r2SCAN+rVV10 gives Cs2BaZnBi2 (Pmc2_1) a Bader partial charge averaged over Cs sites of 0.64 e, a Bader partial charge averaged over Ba sites of 1.30 e, a Bader partial charge averaged over Zn sites of 0.08 e and a Bader partial charge averaged over Bi sites of -1.33 e.

r2SCAN predicts that Nb3Mo4 (I4/mmm) has a Bader partial charge averaged over Nb sites of 0.59 e and a Bader partial charge averaged over Mo sites of -0.44 e.

r2SCAN+U predicts that Ca2CuRuO6 (C2) has a Bader partial charge averaged over Ca sites of 1.62 e, a Bader partial charge averaged over Cu sites of 1.40 e, a Bader partial charge averaged over Ru sites of 2.14 e and a Bader partial charge averaged over O sites of -1.13 e.

r2SCAN+rVV10 gives C32H28N6NiO4 (P-1) a Bader partial charge averaged over N sites of -0.71 e, a Bader partial charge averaged over H sites of 0.06 e, a Bader partial charge averaged over Ni sites of 1.25 e, a Bader partial charge averaged over C sites of 0.12 e and a Bader partial charge averaged over O sites of -0.63 e.

r2SCAN gives Sc2W2C3 (C2/m) a Bader partial charge averaged over Sc sites of 1.68 e, a Bader partial charge averaged over W sites of 1.01 e and a Bader partial charge averaged over C sites of -1.79 e.

r2SCAN predicts that Y4Rh2Pd (R-3m) has a Bader partial charge averaged over Y sites of 1.53 e, a Bader partial charge averaged over Rh sites of -2.31 e and a Bader partial charge averaged over Pd sites of -1.51 e.

r2SCAN predicts that Rb5SbO5 (C2) has a Bader partial charge averaged over Rb sites of 0.82 e, a Bader partial charge averaged over Sb sites of 2.78 e and a Bader partial charge averaged over O sites of -1.37 e.

r2SCAN gives La2RhPt7P (Amm2) a Bader partial charge averaged over La sites of 1.74 e, a Bader partial charge averaged over Rh sites of -0.59 e, a Bader partial charge averaged over Pt sites of -0.43 e and a Bader partial charge averaged over P sites of 0.10 e.

r2SCAN+U predicts that Sr2CoGaO5 (Cmc21) has a Bader partial charge averaged over Sr sites of 1.60 e, a Bader partial charge averaged over Co sites of 1.58 e, a Bader partial charge averaged over Ga sites of 1.87 e and a Bader partial charge averaged over O sites of -1.33 e.

r2SCAN gives Mg14ZrNi (P-6m2) a Bader partial charge averaged over Mg sites of 0.65 e, a Bader partial charge averaged over Zr sites of -5.87 e and a Bader partial charge averaged over Ni sites of -3.18 e.

r2SCAN predicts that LaYMg3 (Imma) has a Bader partial charge averaged over La sites of 0.27 e, a Bader partial charge averaged over Y sites of 0.94 e and a Bader partial charge averaged over Mg sites of -0.41 e.

r2SCAN gives Sr2Rh2Sb (C2/c) a Bader partial charge averaged over Sr sites of 1.31 e, a Bader partial charge averaged over Rh sites of -1.10 e and a Bader partial charge averaged over Sb sites of -0.43 e.

r2SCAN+rVV10 predicts that BaP15 (P-1) has a Bader partial charge averaged over Ba sites of 1.42 e and a Bader partial charge averaged over P sites of -0.09 e.

r2SCAN+rVV10 predicts that NpZrS4 (C2/m) has a Bader partial charge averaged over Np sites of 2.03 e, a Bader partial charge averaged over Zr sites of 2.21 e and a Bader partial charge averaged over S sites of -1.06 e.

r2SCAN+rVV10 gives Ba7SeS5 (Cmcm) a Bader partial charge averaged over Ba sites of 1.32 e, a Bader partial charge averaged over Se sites of -1.50 e and a Bader partial charge averaged over S sites of -1.51 e.

r2SCAN predicts that NaPd4As3 (Imm2) has a Bader partial charge averaged over Na sites of 0.83 e, a Bader partial charge averaged over Pd sites of -0.17 e and a Bader partial charge averaged over As sites of -0.05 e.

r2SCAN gives Na2Cm2Ti3O10 (I4/mmm) a Bader partial charge averaged over Na sites of 0.89 e, a Bader partial charge averaged over Cm sites of 2.16 e, a Bader partial charge averaged over Ti sites of 2.31 e and a Bader partial charge averaged over O sites of -1.30 e.

r2SCAN gives Fe6Pd12Au (R-3) a Bader partial charge averaged over Fe sites of 0.68 e, a Bader partial charge averaged over Pd sites of -0.32 e and a Bader partial charge averaged over Au sites of -0.22 e.

r2SCAN+rVV10 predicts that C8H12N2O6 (P2_1/c) has a Bader partial charge averaged over C sites of 0.73 e, a Bader partial charge averaged over H sites of 0.35 e, a Bader partial charge averaged over O sites of -1.25 e and a Bader partial charge averaged over N sites of -1.29 e.

r2SCAN+rVV10 predicts that C16H14BrNO4 (P2_1) has a Bader partial charge averaged over C sites of 0.31 e, a Bader partial charge averaged over H sites of 0.08 e, a Bader partial charge averaged over O sites of -1.17 e, a Bader partial charge averaged over N sites of -1.27 e and a Bader partial charge averaged over Br sites of -0.06 e.

r2SCAN gives GdCo9Si2 (I4_1/amd) a Bader partial charge averaged over Gd sites of 1.60 e, a Bader partial charge averaged over Co sites of -0.21 e and a Bader partial charge averaged over Si sites of 0.15 e.

r2SCAN gives V2SnC (R-3m) a Bader partial charge averaged over V sites of 1.22 e, a Bader partial charge averaged over Sn sites of -0.57 e and a Bader partial charge averaged over C sites of -1.88 e.

r2SCAN predicts that Ti3Pd12Ag (P4/mmm) has a Bader partial charge averaged over Ti sites of 1.59 e, a Bader partial charge averaged over Pd sites of -0.41 e and a Bader partial charge averaged over Ag sites of 0.10 e.

r2SCAN+rVV10 gives Rb3K2TlBr6 (C2/m) a Bader partial charge averaged over Rb sites of 0.83 e, a Bader partial charge averaged over K sites of 0.84 e, a Bader partial charge averaged over Tl sites of 0.67 e and a Bader partial charge averaged over Br sites of -0.81 e.